At the PBEsol+DMFT level, Ta₂CrGe₃C₆ (P3m1) (on the lattice of Ta2TiGe3C6) shows a largest paramagnetic-state d-shell local moment at long times of 2.074 Bohr magnetons and a largest unscreened (instantaneous) d-shell local moment of 2.627 Bohr magnetons. At the PBEsol level, Ni3CuAl6 (P3m1) (+2.25% shear strain between [1-100] and [0001]) shows a density of states N(E) averaged over approximately E_F ± 0.2 eV of 0.235 states/eV per atom, an elastic strain energy of 1.983 meV per atom and a shear stress of 2.047 GPa. As measured, unstrained MnTe2 (pyrite, Pa-3) has an ordered moment of 5 μB (for Mn). At the LDA level, MnTe2 (R-3m) (-2.4% biaxial strain in the (0001) plane) shows a density of states N(E) averaged over approximately E_F ± 0.2 eV of 0.724 states/eV per atom, a spin polarization ratio near the Fermi energy of -24.05 % and a maximum local spin moment of 2.708 Bohr magnetons. At the r2SCAN+rVV10 level, WMo₃Se₃Te₅ (P3m1) (+3% biaxial strain in the (0001) plane, other dimensions held) shows a computed bandgap energy of 0.0 eV. According to HSE06, EuHg (Pm3̄m) (started as Pnma) (remark: doubtful: it includes the strain energy of another functional's geometry) has an energy relative to the CsCl-type phase of 5.63 meV per atom. At the vdW-DF-C09 level, Lu₄GeAsSe₂ (P2/m) (remark: doubtful: it includes the strain energy of another functional's geometry) shows a formation enthalpy of -1.5 eV per atom. According to PBEsol+DMFT, SiCoGe (Pnma) has a largest paramagnetic-state d-shell local moment at long times of 0.139 Bohr magnetons, a largest unscreened (instantaneous) d-shell local moment of 1.338 Bohr magnetons and a quasiparticle mass renormalization of 1.264. According to GAM, Ga2PN (Pmc21) has a Voigt–Reuss–Hill shear modulus of 67.98 GPa, a Hill-averaged Young's modulus of 167.4 GPa, a Voigt-Reuss-Hill Poisson ratio ν_VRH of 0.231, a Vickers hardness (empirical model) of 10.27 GPa and an aggregate compressional wave velocity V_P of 6.422 km s⁻¹. According to PET-OMat-S (machine-learned potential), YInMn₂O₇ (Imma) has a cell volume per atom of 11 A^3/atom. At the r²SCAN level, Al₂Ti₂O₇ (C2/c) shows an electron effective mass m* of 2.63 m_e. At the GW (G0W0 from r2SCAN) level, CdPb₄S₄Se (R3m) (+1.5% uniaxial strain along [11-20]) shows a computed lowest direct bandgap of 0.935 eV. At the PBEsol level, cubic perovskite SrNbO₃ (+2% biaxial strain in the (001) plane, other dimensions held) shows a computed bandgap energy of 0.0 eV.